Q: What does LDA give for KTaO3 (#65)?
A: The theoretical energy band gap is 2.0 eV.
Experimentally, KTaO3 (perovskite, Pm-3m) has a band gap of 3.6 eV.